DFT results

monoclinic LiAlSiGeO6 (P2, no. 3), +1% biaxial strain in the (010) plane
functional: DFT-r2SCAN
electron effective mass: 0.52 m_e

orthorhombic stannous oxide (Cmce, no. 64), at 6 GPa
functional: GLLB-SC
electron effective mass: 0.26 m_e

cubic SrSnO3 (Pm-3m), +3% biaxial strain in the (111) plane, other dimensions held
functional: SG4
electron effective mass: 0.15 m_e

rhombohedral SrPbSSe (R3m, no. 160)
functional: SCAN+rVV10
electron effective mass: 0.25 m_e

orthorhombic PbHg2SSe2 (Cmc21, no. 36)
functional: DFT-PBEsol
remark: doubtful
electron effective mass: 0.85 m_e

tetragonal Li2MgCdP2 (P-4m2, no. 115)
functional: DFT-PBEsol
electron effective mass: 0.32 m_e

tetragonal MgCdBeSnS4 (I-4, no. 82)
functional: DFT-PBEsol
electron effective mass: 0.47 m_e

C34H44 (P-1), at 3 GPa
functional: r2SCAN+rVV10
electron effective mass: 2.15 m_e

C4HN5 (P21/c)
functional: r2SCAN+D3(BJ)
electron effective mass: 2.51 m_e

monoclinic InGa5P2As4 (Pm, no. 6), +2.4% biaxial strain in the (001) plane, other dimensions held
functional: DFT-HSE06
electron effective mass: 0.06 m_e

rhombohedral CdGeCl6 (R-3, no. 148)
functional: optB88-vdW
electron effective mass: 0.37 m_e

R-niobium(V) oxide, -1% biaxial strain in the (010) plane
functional: DFT-PBEsol
electron effective mass: 0.54 m_e
measured: Nb2O5 (α): electron mass = 4 m_e (oxygen-deficient, n-type, Seebeck effect)

alpha-krypton difluoride, at 1 GPa
functional: r2SCAN+rVV10
electron effective mass: 0.97 m_e

tetragonal CsTl2TaSe4 (I-42m, no. 121)
functional: DFT-HSE06
remark: doubtful
electron effective mass: 1.11 m_e

monoclinic MgCu2SiSSe3 (Cm, no. 8), +1.6% biaxial strain in the (001) plane, other dimensions held
functional: MS2
electron effective mass: 0.17 m_e

tetragonal carbon diselenide (P42/mnm, no. 136), at 1.5 GPa
functional: HSE06+D3(BJ)
electron effective mass: 0.68 m_e

orthorhombic Ag3BrI2 (Imm2, no. 44)
functional: MS-PBEl
electron effective mass: 0.22 m_e

CaAgTeF (P4/nmm), -0.5% uniaxial strain along [001]
functional: DFT-HSE06
electron effective mass: 0.24 m_e

triclinic C10H6F6N2O2 (P-1, no. 2)
functional: HSE06+D3(BJ)
remark: doubtful
electron effective mass: 2.19 m_e

orthorhombic carbon dioxide (Pbcn, no. 60), at 4.5 GPa
functional: r2SCAN+D3(BJ)
electron effective mass: 0.82 m_e

tetragonal RbCdCl2Br (P4/mmm, no. 123)
functional: EV93
electron effective mass: 0.26 m_e

monoclinic C10F8 (P21/c, no. 14), at 1.5 GPa
functional: r2SCAN+D3(BJ)
remark: doubtful
electron effective mass: 6.24 m_e

orthorhombic Ta2MoO8 (Cmm2, no. 35), at 15 GPa
functional: DFT-PBEsol
electron effective mass: 0.57 m_e

orthorhombic RbScGaF7 (Immm, no. 71)
functional: mBEEF
electron effective mass: 0.72 m_e

tetragonal InBiNb2O8 (I-4, no. 82)
functional: DFT-r2SCAN
electron effective mass: 1.12 m_e

SrCo2NiF8 (P2/m)
functional: DFT-PBEsol
remark: not the ground state; doubtful: the gap is so narrow that the bands may be inverted
electron effective mass: 2.67 m_e

C10H2F4O2Te (P-1)
functional: DFT (LDA)
electron effective mass: 1.06 m_e

tetragonal ZrTiPt2Si2 (P-4m2, no. 115)
functional: vdW-DF-cx
electron effective mass: 0.50 m_e

rhombohedral PbAs2S4 (R-3m, no. 166)
functional: rev-vdW-DF2
electron effective mass: 0.21 m_e

Si2HCl5 (P21/c)
functional: r2SCAN+D3(BJ)
remark: doubtful
electron effective mass: 2.24 m_e

SbGaO3 (Pm-3m)
functional: DFT-PBEsol
electron effective mass: 0.16 m_e

HgCN2 (P21/c)
functional: r2SCAN+rVV10
electron effective mass: 1.51 m_e